{"formula": "dimagnesium silicate (Mg2SiO4)", "sg": "P-3m1", "case": "-1.6% biaxial strain in the (0001) plane", "experimental value": "unstrained Mg2SiO4 (forsterite, Pnma): refractive index 1.63 (at 589 nm, anisotropic crystal)", "xc": "HSE06+BSE", "E_B of the lowest-lying direct exciton [eV]": 0.755, "refractive index n at 589 nm with electron-hole interaction": 1.718}
{"formula": "ordered RbTe0.5Se0.5S2", "sg": "P1", "case": "+2.4% uniaxial strain along [001]", "xc": "DFT-HSE06", "mean atomic volume [A^3/atom]": 32.8}